First-principles data

When the initial uptake of bis(acetylacetonato)dioxomolybdenum with no inhibitor on pair of bare Mo(110) and, as its reference, amorphous Ta2O5 with 4.7 OH/nm² (precursor gas at 10 Pa) is calculated with transition-state theory on rev-vdW-DF2//r2SCAN+rVV10 (no better than guessing on published processes) (remark: this method missed its lab check on sticking probabilities; first steps on ideal surfaces, not a film's selectivity; one patch of a glass that a learned potential made; the slab has a lower form; this approach missed its lab check on selectivity; uptake on Mo(110) may be too high; uptake on Ta2O5 may be too high), the decadic logarithm of the uptake rate ratio r(Mo(110))/r(Ta2O5) at 150 °C is 0.0, the decadic logarithm of the uptake rate ratio r(Mo(110))/r(Ta2O5) at 250 °C is 0.0 and the decadic logarithm of the uptake rate ratio r(Mo(110))/r(Ta2O5) at 350 °C is 0.0.